First-principles data

- hydroxylated monoclinic ZrO₂ (1̄11) surface with a bridging OH density of 4.5 nm⁻², reaction O-H* + Ru(tmm)(CO)3 → O-Ru(CO)3(tmm·H)* (Ru(tmm)(CO)3 = tricarbonyl(trimethylenemethane)ruthenium) at a full inhibitor layer of trimethoxy(propyl)silane (bound by Si(nPr)(OMe)3 + H* → SiC5H13O2* + CH4O; 2.3 per nm²), 1.33 nm² cell, gas at 10 Pa: transition-state theory on r²SCAN+rVV10 (remark: not checked against measurements; from a constrained structure, not a true saddle; with estimated vibrations) Ea(from adsorbed state, 250 °C) in the Arrhenius rate law 3.60 eV, log10 of the attempt frequency for reaction from the adsorbed state in s⁻¹ at 250 °C 13.2, log10 of the first-order rate constant for reaction of the adsorbed species, in s⁻¹, at 250 °C -21.4, log10 of the reaction probability at 250 °C -35.1
- gaseous diethoxy(methyl)silane (SiHMe(OEt)2), C atom (bonded to 3 H and C; one of 2 alike), isolated molecule: r²SCAN+rVV10 carbon–hydrogen bond length 1.09 Å, r(C-C) 1.51 Å
- gas-phase dissociation AcOnBu⁻ (in loosely held pieces) → nBu⁻ + OAc, parent molecule: butyl acetate: ωB97M-V//ωB97X-D3(BJ) (remark: not checked against measurements; the ion is at best metastable) reaction energy for dissociation at 0 K 3.64 eV
- α-cristobalite SiO₂(101) with 4.9 Q3 silanols (single Si-OH) per nm², reaction O-MoCl3(OH)* + H2O → O-MoCl2(OH)2* + HCl (co-reactant's ligand exchange; following O-H* + MoCl5 → O-MoCl4* + HCl and then O-MoCl4* + H2O → O-MoCl3(OH)* + HCl; the grafted Mo is bonded to one O of the surface), 1.63 nm² cell: r²SCAN+rVV10 transition-state Bader charge of the reacting Mo atom 2.44 e, transition-state Bader charge of the reacting Cl atom -0.53 e
- (2×2)-O/Ru(0001) (0.25 ML, hcp hollow), O atom (bonded to C and Hf; one of 2 alike) of intact adsorbed Hf(OMe)4, coverage 0.99 per nm²: r²SCAN ΔSCF on r²SCAN+rVV10 geometries (remark: not checked against measurements) core-level O 1s binding-energy shift (relative to O bonded to C and Hf in gaseous Hf(OMe)4, after adding the adsorbate-free surface's work function) -0.64 eV, initial-state part of the O 1s shift (relative to O bonded to C and Hf in gaseous Hf(OMe)4, after adding the adsorbate-free surface's work function) 1.02 eV, final-state (screening) part of the O 1s shift (relative to O bonded to C and Hf in gaseous Hf(OMe)4, after adding the adsorbate-free surface's work function) -1.66 eV
- the reactant complex of the gas-phase oxidative addition MoCp(CO)(NO) + CH3OH → MoH(CH3O)Cp(CO)(NO), singlet: PW6B95-D3(BJ)//ωB97X-D3(BJ) (ωB97X-V for some structures) (remark: not checked against measurements) ΔH(298 K) relative to separated reactants -100.1 kJ mol⁻¹
- the gas-phase dissociative ionization e⁻ + WPhF5 → WPhF4 + F⁺ + 2 e⁻: ωB97M-V//ωB97X-D3(BJ) (remark: not checked against measurements) 0 K thermochemical threshold energy 21.41 eV
- a-In–Ga–Zn–O with cation ratio In:Ga:Zn = 2:3:1, Ga atom (with a share of the trapped electrons; neighbours O at 1.86, 1.92 and 1.94 Å; nearest metal In at 2.70 Å; 3.41 Å from the defect) at interstitial H (charge -1; as a hydroxyl; nearest metals Zn at 2.5 Å, Ga at 2.6 Å, In at 2.8 Å, In at 2.9 Å and In at 3.0 Å): LAK on r²SCAN geometries (remark: such values missed their lab check; a learned potential made the glass; metals trap two of the electrons, and in HSE06 such forms are almost never as stable as charge +1; includes a lasting rearrangement of the glass) ⁷¹Ga quadrupole coupling constant (C_Q) -19.2 MHz, ηQ 0.14
- CHCHCCHCH adsorbed on Ni-terminated δ-Ni2Si(100) (axes b < a < c): rev-vdW-DF2 shortest C–Ni bond length between adsorbate and surface 1.90 Å, shortest C–Si bond length between adsorbate and surface 1.87 Å, adsorbate C–H bond length 1.10 Å, longest intra-adsorbate C-C bond length 1.44 Å
- second transition state in the aqueous oxidation of the Si-H bond of Si-H on the dimer of a nine-atom cage cut from Si(100) and capped with H (a cluster model of silicon) by HO2⁻, 3 further explicit waters, etchant at 1 mol/L, multistep oxidation; at this point: H-O forms, Si-H breaks, O-O breaks and H transfer: ωB97M-V/SMD//B3LYP-D4 (remark: probably too high, as this functional overestimates saddles with a long O-O bond) Si(central)–H(leaving) Wiberg index 0.58, IAO partial charge of the central Si 0.43 e, partial charge on the leaving hydrogen from intrinsic atomic orbital analysis -0.07 e
- hydroxylated m-HfO₂(1̄11) surface (OH coverage: 2.3 nm⁻² terminal, 2.3 nm⁻² bridging), band of the O-H stretch of hydrogen-bonded OH bonded to two Hf (one mode per cell) at the reacting site after the step OH* + EtSH → SEt* + H2O, 1.3 nm² cell: r²SCAN+rVV10 (remark: such values missed their lab check in r2SCAN+rVV10; the product may have lower forms; rough for a hydrogen-bonded group) Morse-corrected vibrational frequency 2984 cm-1
- the gas-phase dissociation TeO2(OH)2 → TeO(OH)2 + O: ωB97M-V//ωB97X-D3(BJ) (remark: not checked against measurements) bond dissociation energy at 0 K 2.02 eV
- MoHCp adsorbed on Mo(321): rev-vdW-DF2 (remark: this method missed its lab check) formation energy E_f with respect to solid molybdenum and gaseous CH₄ and H₂ 3.08 eV
- In-Ga-O in the amorphous phase (In:Ga at. ratio 3:1), O atom (bonded to 3 In and 1 Ga; to 2 In and 1 Ga without the defect; 3.59 Å from the defect) at interstitial H (charge +1; as a hydroxyl; nearest metals Ga at 2.3 Å, In at 2.6 Å, In at 2.8 Å, In at 3.0 Å and In at 3.0 Å): r²SCAN (remark: not checked against measurements; a learned potential made the glass; without the cell's charged background, about 0.2 eV higher per unit of positive charge; with the core hole its sign may differ) initial-state contribution to the O 1s binding energy shift from the average over O atoms in the defect-free film -0.04 eV, O 1s binding energy shift without final-state effects, relative to the same atom in the absence of the defect 0.34 eV
- system of two uncharged Co atoms in free space, lowest electronic state found, spin-unrestricted: scalar-relativistic PBE0 (remark: unlike r2SCAN's) net number of unpaired electrons at 1.4 Å 2
- EtSH adsorbed on bare rutile TiO2(110), coverage 0.87 per nm², intact: HSE06-D3//r²SCAN+rVV10 (remark: not checked against measurements; depends on the slab's thickness) ΔE_ads (negative means binding) -1.34 eV
- RhCl adsorbed on Rh(111): rev-vdW-DF2 (remark: this method missed its lab check) formation energy E_f with respect to solid rhodium and gaseous HCl and H₂ 0.24 eV
- tetragonal Al₃Os₂ (I4/mmm, #139): r²SCAN + defect scattering theory (remark: not checked against measurements; spin-orbit coupling would change it) residual resistivity per at.% excess Al in the dilute limit, with Al_Os antisite defects 54.2 μΩ-cm
- Si dangling bond (two Si and one O back bonds) near the interface of HfO₂ on Si(001) with a SiO₂ interlayer, 0.6 Å into the Si from interface 1, the upper (001) face of Si against SiO2, total charge 0, reaction: Si• + HF → Si-F + H: r²SCAN + transition-state theory with a kT/h prefactor (remark: one path at one site in one model; the released atom ends up bonded, not free; not checked against measurements) log₁₀ of the forward reaction rate (s⁻¹) including zero-point energy at 125 °C -6.5, log₁₀ of the forward reaction rate (s⁻¹) including zero-point energy at 400 °C 1.6, log10 of the backward rate constant in s⁻¹, including ZPE correction, at 125 °C -7.7, log10 of the backward rate constant in s⁻¹, including ZPE correction, at 400 °C 1.0
- wurtzite-type AlN with yttrium substituted on 16.7% of the cation sites, stress-free, one quasi-random Al40Y8N48 cell, uniform polarization reversal through the layered hexagonal structure: r²SCAN+rVV10 cell volume per cation at the saddle point 21.86 Å³, saddle-point c/a ratio 1.288, calculated E_gap (at the transition state) 2.54 eV
- monoclinic Bi₅Cu₄S₁₀ (C2/m, #12), r2SCAN structure, axes b < c < a: LAK ρλ (constant λ, from direction-averaged σ) 65.5 ×10⁻¹⁶ Ω m²
- amorphous In-Ga-Zn oxide (In:Ga:Zn = 2:2:1), O atom (bonded to 3 In and 1 Zn; 3.57 Å from the defect) at interstitial H (charge -1; as H on metal; nearest metals Ga at 1.6 Å, In at 1.9 Å, Ga at 2.7 Å, Zn at 3.1 Å and Ga at 3.2 Å): r²SCAN (remark: such values missed their lab check; a learned potential made the glass; usually not the lowest form at this charge; the sign means little, as η is near 1) ¹⁷O quadrupole coupling C_Q (eQV_zz/h) 2.76 MHz, ηQ 0.93
- near-interface oxygen vacancy in a-SiO₂/a-InGaZnO₄, structural model 2, 1.2 Å into the amorphous InGaZnO4 from interface 1, at a site bonded to 1 In + 2 Zn: HSE (remark: one site in one model) total spin magnetic moment (q = +1) 1 μ_B, minimum cross-vacancy Zn-In distance, q = +1 3.14 Å, peak single-atom spin from Hirshfeld population analysis, on Zn, in the +1 charge state 0.26 μ_B
- interstitial H in amorphous In-Ga-Zn-O with an In:Ga:Zn atomic ratio of 2:1:3, mean over samples, Fermi level at the conduction band minimum, against ½H2: DD-PBE0 (remark: a learned potential made the glass; not checked against measurements) lowest defect formation energy over all sites, charge state +1 -0.94 eV, formation energy at the most stable site in charge state -1 (hydride only at charge -1) 0.38 eV